| Crystal | Symmetry | System | experimental value | Method | Remark | Result |
|---|---|---|---|---|---|---|
| WMoSe4 | C2/m | -1.5% uniaxial strain along [010] | - | GFN1-xTB (tight binding) | - | hole mass (harmonic mean over directions) 1.173 m_e; energy relative to the unstrained cell 2.096 meV/atom; uniaxial stress, positive in tension -2.380 GPa |
| MgSn2O5 | Cmcm | at 5 GPa | - | PBEsol | doubtful | hole mass (harmonic mean over directions) 1.397 m_e |
| Mg6ZnS7 | R-3m | -2.25% biaxial strain in the (0001) plane, other dimensions held | - | PBE | doubtful | hole mass (harmonic mean over directions) 1.024 m_e |
| MgTiGeO5 | Amm2 | +1.2% biaxial strain in the (010) plane | - | r2SCAN+rVV10 | doubtful | hole mass (harmonic mean over directions) 1.143 m_e |
| Y3Sc2GaN6 | P2/m | - | - | PBEsol | doubtful: the gap is so narrow that the bands may be inverted | hole mass (harmonic mean over directions) 0.356 m_e |
| HfSiO4 | Cmmm | at 6 GPa | - | GLLB-SC | - | hole mass (harmonic mean over directions) 2.006 m_e |
| NaMg4LaP4 | P2/m | - | - | r²SCAN | - | hole mass (harmonic mean over directions) 0.399 m_e |
| KScZr2O6 | P4/mmm | - | - | PBE | doubtful | hole mass (harmonic mean over directions) 1.268 m_e |
| ordered Sn0.5Ge0.5S | P2_1/m | - | - | LDA | - | hole mass (harmonic mean over directions) 0.460 m_e |
| Mg2ZnO3 | P-3m1 | - | - | SCAN | - | hole mass (harmonic mean over directions) 1.110 m_e |
| CaMg2PBi | P3m1 | +1.2% biaxial strain in the (11-20) plane | - | PBEsol | - | hole mass (harmonic mean over directions) 0.190 m_e; energy relative to the unstrained cell 1.853 meV/atom; mean in-plane stress, positive in tension 0.999 GPa |
| 3C-GaP | - | - | hole mass = 0.5 m_e (mean value) | PBE+D3 | - | hole mass (harmonic mean over directions) 0.207 m_e |